BaPdZnAl (R3m, #160), neutral Pd-on-Al antisite defect (Pd_Al), 32-site supercell, all Δμ = 0 relative to the elemental phases
functional: r²SCAN+SOC
E_form: 0.01 eV

Pd₂P (P31m, #157), neutral H in an interstitial position (Hᵢ), supercell of 27 atoms, under phosphorus-rich conditions
functional: DFT (r2SCAN)
E_form: 0.64 eV

ordered Sc₀.₈₇₅Ga₀.₁₂₅N (C2/m, #12), neutral Sc monovacancy (V_Sc) (site 4 of 4), 32-site supercell, all Δμ = 0 relative to the elemental phases
functional: vdW-DF
remark: doubtful: it includes the strain energy of another functional's geometry
E_form: 8.76 eV

Pb3CdSn3Te7 (P1), neutral Sn vacancy (site 2 of 3), 28-atom cell, from the pure elements
functional: DFT-PBEsol
E_form: 1.25 eV

Ge4Bi3InTe10 (Pm), neutral Bi vacancy (site 3 of 3), 36-atom cell, from the pure elements
functional: rVV10
E_form: 1.09 eV

La₃InSn₃ (P1̄, #2), neutral La monovacancy (V_La) (7-fold site), 28-site supercell, all Δμ = 0 relative to the elemental phases
functional: DFT-PBEsol
E_form: 2.94 eV

Ga₂Al (P4/mmm, #123), neutral Ga monovacancy (V_Ga), supercell of 54 atoms, under gallium-rich conditions
functional: DFT (LDA)
remark: doubtful: it includes the strain energy of another functional's geometry
E_form: 0.55 eV

KLiMgO₂ (C2/m, #12), neutral O monovacancy (V_O) (5-fold site), 30-site supercell, all Δμ = 0 relative to the elemental phases
functional: PBEsol+D3(BJ)
remark: doubtful: it includes the strain energy of another functional's geometry
E_form: 6.61 eV

Y₂CoZn (Fm3̄m, #225), neutral Co-on-Zn antisite defect (Co_Zn), 32-site supercell, all Δμ = 0 relative to the elemental phases
functional: r²SCAN+rVV10
remark: doubtful: the cells may be in different spin or electronic states, so their differences needn't come from the stated change
E_form: -2.18 eV

ordered In₀.₅Ga₁.₅NAs (P3m1, #156), neutral In monovacancy (V_In), 32-site supercell, all Δμ = 0 relative to the elemental phases
functional: PBEsol+D3
remark: doubtful: it includes the strain energy of another functional's geometry
E_form: -1.19 eV

ordered InP₀.₈₇₅Sb₀.₁₂₅ (R3m, #160), neutral Cu in an interstitial position (Cuᵢ), 48-site supercell, all Δμ = 0 relative to the elemental phases
functional: r²SCAN+rVV10
remark: doubtful: it includes the strain energy of another functional's geometry
E_form: 1.67 eV

NaBaZrNbO₆ (F4̄3m, #216), neutral O interstitial (Oᵢ), 30-site supercell, all Δμ = 0 relative to the elemental phases
functional: DFT-PBEsol
E_form: 2.88 eV

Ir₈Pt (I4/mmm, #139), neutral Ir monovacancy (V_Ir) (next to 11 Ir and 1 Pt), supercell of 27 atoms, under iridium-rich conditions
functional: DFT (r2SCAN)
E_form: 1.60 eV

ordered Mg₀.₅Zn₀.₅O (P2/m, #10), neutral O monovacancy (V_O) (next to 1 Mg and 5 Zn), 32-site supercell, all Δμ = 0 relative to the elemental phases
functional: SevenNet-l3i5+D3(BJ) (machine-learned potential)
E_form: 4.51 eV

Ag₅SnSe₆ (C2/m, #12), neutral Se-on-Ag antisite defect (Se_Ag) (site 3 of 3), 36-site supercell, all Δμ = 0 relative to the elemental phases
functional: TM
remark: doubtful: it includes the strain energy of another functional's geometry
E_form: 0.28 eV

Ir₇Cu (Fm3̄m, #225), neutral Cu monovacancy (V_Cu), supercell of 32 atoms, under iridium-rich conditions
functional: hybrid DFT (HSE06)
remark: doubtful: it includes the strain energy of another functional's geometry
E_form: 2.19 eV

LaAu₃In₄ (P4/mmm, #123), neutral In interstitial (Inᵢ), 32-site supercell, all Δμ = 0 relative to the elemental phases
functional: r²SCAN+D3(BJ)-ATM
remark: doubtful: it includes the strain energy of another functional's geometry
E_form: 1.14 eV

LiZrMn₂Se₆ (P3̄m1, #164), neutral Se-on-Mn antisite defect (Se_Mn), 30-site supercell, all Δμ = 0 relative to the elemental phases
functional: r²SCAN+rVV10
E_form: 2.69 eV

Ba2Ca4Bi3F2 (I4/mmm), neutral Bi vacancy (8-fold site), 33-atom cell, from the pure elements
functional: MACE-MPA-0 (machine-learned potential)
E_form: 3.49 eV

SrPt3Si2 (P63/mmc), neutral Sr vacancy, 36-atom cell, from the pure elements
functional: MACE-MPA-0 (machine-learned potential)
E_form: 3.28 eV

Sc₃TiN₄ (Cmmm, #65), neutral N monovacancy (V_N) (next to 4 Sc and 2 Ti), 32-site supercell, all Δμ = 0 relative to the elemental phases
functional: DFT-PBEsol
E_form: 3.66 eV

Cu₇BiO₁₂ (Im3̄, #204), neutral O monovacancy (V_O), 40-site supercell, all Δμ = 0 relative to the elemental phases
functional: DFT-PBEsol
E_form: 1.01 eV

Ca₂Au₃Zn₄Sn (P4̄m2, #115), neutral B in an interstitial position (Bᵢ), 30-site supercell, all Δμ = 0 relative to the elemental phases
functional: DFT-PBEsol
E_form: 2.02 eV

Hf4ZrS2Se8 (P3m1), neutral Se vacancy (site 6 of 8), 45-atom cell, from the pure elements
functional: PET-OMat-S+D3(BJ) (machine-learned potential)
E_form: 3.39 eV